First-principles data

Formula	Functional	Remark	Barrier height for holes going from PbS to Gd3Ga5O12 [eV]
PbS(110) (Fm-3m) on Gd3Ga5O12(110) (Ia-3d)	r²SCAN+rVV10 with HSE06 band edges	4f levels left out	3.12